{"compound": "CdBi₂S₄", "space_group": "R3̄m, #166", "method": "r2SCAN+D3(BJ)", "CBM effective mass [m_0]": 0.24}
{"compound": "ordered In₀.₈Al₀.₂P₀.₈Sb₀.₂", "space_group": "Imm2, #44", "system": "-1.5% (001) biaxial strain", "method": "DFT-HSE06", "calculated electronic band gap [eV]": 0.9}
{"compound": "Nb₃Te₂", "space_group": "I4/mmm, #139", "system": "-1.5% [110] uniaxial strain", "method": "r2SCAN+D3(BJ)", "average transverse strain [%]": 0.387}
{"compound": "Hf₂TiSe₆", "space_group": "C2/m, #12", "system": "-1% [010] uniaxial strain", "method": "DFT (LDA)", "D(E) averaged from about 0.2 eV below to about 0.2 eV above E_F [states/eV per atom]": 0.131}
{"compound": "Cd₂WNbN₄", "space_group": "P6̄m2, #187", "method": "MS-B86bl", "V/N [A^3/atom]": 12}
{"compound": "Ti₄Mn₃Pd", "space_group": "P4/mmm, #123", "system": "+0.8% [110] uniaxial strain", "method": "DFT-PBEsol", "V/N [A^3/atom]": 13}
{"compound": "BaCaSbH", "space_group": "P6₃mc, #186", "method": "DFT-HSE06", "remark": "doubtful", "hole effective mass m_h* harmonically averaged over directions [m_0]": 1.098}
{"compound": "Sc2AlNbO7", "space_group": "C2/m", "system": "C2/m order with 100% unlike pairs", "method": "SCAN", "remark": "doubtful", "hole effective mass m_h* harmonically averaged over directions [m_0]": 4.184}
{"compound": "niobium(V) fluoride (NbF₅)", "space_group": "P4/n, #85", "system": "at 1.5 GPa", "method": "EV93", "CBM effective mass [m_0]": 3.39}
{"compound": "AuRhO₂", "space_group": "R3̄m, #166", "method": "SCAN0", "calculated electronic band gap [eV]": 2.6}
{"compound": "Zr₂Ta₃Cr", "space_group": "R3̄m, #166", "system": "-1.2% [11̄00] uniaxial strain", "method": "DFT-PBEsol", "D(E) averaged from about 0.2 eV below to about 0.2 eV above E_F [states/eV per atom]": 1.544, "elastic strain energy [meV per atom]": 1.294, "σ (uniaxial, tension positive) [GPa]": -1.586}
{"compound": "Y2S3", "space_group": "Fddd", "method": "PBE0", "threshold energy for strong absorption (10 per micrometer) [eV]": 4.225, "optical reflectance for 589 nm light [%]": 15.81, "index of refraction at 589 nm": 2.321, "extinction coefficient k at 589 nm": 0.000, "index of refraction at 193 nm": 2.531, "extinction coefficient k at 193 nm": 0.818, "experiment": "Y2S3 (P21/m): refractive index 2.61 (at 589 nm, only one index listed)"}
{"compound": "Hf₃NbC₂Si₂", "space_group": "P3m1, #156", "method": "DFT-PBEsol", "D(E) averaged from about 0.2 eV below to about 0.2 eV above E_F [states/eV per atom]": 0.452}
{"compound": "Mo₂Sn₃Se₁₀", "space_group": "C2/m, #12", "method": "TM", "calculated electronic band gap [eV]": 0.0}
{"compound": "Zr₂TaVGe₂", "space_group": "Immm, #71", "method": "MACE-MPA-0 (machine-learned potential)", "remark": "without LO-TO splitting", "top zone-centre optical mode [cm^-1]": 272}
{"compound": "ordered VPtSe₂.₅Te₁.₅", "space_group": "P3m1, #156", "system": "alternating spin-up and spin-down (0001) planes", "method": "rev-vdW-DF2", "V/N [A^3/atom]": 23}